| compound | space group | theory | volume, as a learned potential alone relaxes it [Å³ per atom] | formation energy, as a learned potential alone relaxes it [eV per atom] | energy above rivals, as a learned potential alone relaxes it [meV per atom] |
|---|---|---|---|---|---|
| NaCuO2 (sodium cuprate(III)) | Pnma | a learned potential, which relaxed it where DFT didn't | 11.22 | -1.124 | 16 |
| NbAsSe | Immm | a learned potential, which relaxed it where DFT didn't | 18.44 | -0.739 | 68 |
| Li2AlSi | P6_3/mmc | a learned potential, which relaxed it where DFT didn't | 16.12 | -0.153 | 113 |
| Na2GeO2S | Cmc2_1 | a learned potential, which relaxed it where DFT didn't | 17.06 | -1.635 | 95 |
| NaBa2TcH6 | R3m | a learned potential, which relaxed it where DFT didn't | 15.56 | -0.309 | 150 |
| LuNiCd5 | Cmcm | a learned potential, which relaxed it where DFT didn't | 19.66 | -0.203 | -2 |
| TiNiBe4 | P-6m2 | a learned potential, which relaxed it where DFT didn't | 9.95 | -0.257 | 42 |
| Zr5Sn | P-62m | a learned potential, which relaxed it where DFT didn't | 22.44 | -0.224 | 75 |
| LiCaBO3 (lithium calcium borate) | P6_3/m | a learned potential, which relaxed it where DFT didn't | 11.31 | -2.954 | 32 |
| LuRhBeSi2 | P4/nmm | a learned potential, which relaxed it where DFT didn't | 14.99 | -0.709 | 60 |
| KNa4LiBi2 | R-3m | the learned potential PET-MAD, at its own relaxed structure and not DFT's | 28.24 | -0.483 | 67 |
| KLiGa2As2 | P-6m2 | the learned potential PET-MAD, at its own relaxed structure and not DFT's | 22.22 | -0.553 | 33 |
| Ti4WB2 | Cmmm | a learned potential, which relaxed it where DFT didn't | 13.11 | -0.402 | 79 |
| Ti6PdSb2 | P-62m | the learned potential PET-MAD, at its own relaxed structure and not DFT's | 18.03 | -0.470 | 55 |
| LiSiPS | Pnma | a learned potential, which relaxed it where DFT didn't | 19.14 | -0.793 | 60 |
| NaBa2HF6 | C2/m | a learned potential, which relaxed it where DFT didn't | 16.70 | -3.403 | 81 |
| Ta2CrNiH4 | P4/mmm | a learned potential, which relaxed it where DFT didn't | 8.70 | -0.050 | 92 |
| SrAu2Si2 | I4/mmm | a learned potential, which relaxed it where DFT didn't | 19.99 | -0.360 | 95 |
| MgRhBi | P-62m | a learned potential, which relaxed it where DFT didn't | 19.32 | -0.281 | 83 |
| Y2RuPd | Fm-3m | a learned potential, which relaxed it where DFT didn't | 20.03 | -0.645 | 34 |
| MgZnMo3N5 | P-6m2 | a learned potential, which relaxed it where DFT didn't | 9.70 | -0.581 | 29 |
| HgHf2N2Se2 | P-3m1 | a learned potential, which relaxed it where DFT didn't | 18.53 | -1.229 | 169 |
| Ti2Si2AsSe | P4mm | a learned potential, which relaxed it where DFT didn't | 15.73 | -0.755 | 30 |
| Cs6OTe2 | Fm-3m | the learned potential PET-MAD, at its own relaxed structure and not DFT's | 42.15 | -1.255 | -39 |